Formula & Space group & Case & Functional & Result \\
\hline
Ba$_{3}$In$_{2}$P$_{4}$ & C2/c, #15 & - & r²SCAN & CBM effective mass 0.44 m_0 \\
C$_{4}$H$_{7}$I$_{2}$NS$_{2}$ & Cc, #9 & +2.4% uniaxial strain along [010] & r2SCAN+D3(BJ) & one-third of the trace of the high-frequency dielectric tensor 3.567; zero-frequency electronic refractive index (directional average) 1.889 \\
LuAsO$_{3}$ & R3m, #160 & - & MACE-MPA-0 (machine-learned potential) & Voigt–Reuss–Hill shear modulus 28.77 GPa; VRH Young's modulus 76.92 GPa; second-order elastic constant C$_{11}$ 160.9 GPa; second-order elastic constant C$_{12}$ 91.99 GPa; second-order elastic constant C$_{13}$ 52.23 GPa; second-order elastic constant C$_{33}$ 74.73 GPa \\
MgAlInHfO$_{6}$ & R3, #146 & - & GGA-PBEsol & frequency of the lowest Γ-point optical mode (negative values denote imaginary frequencies) 162.4 cm-1; one-third of the trace of the high-frequency dielectric tensor 4.031; zero-frequency electronic refractive index (directional average) 2.008; double refraction (n$_{e}$ − n$_{o}$) -0.029 \\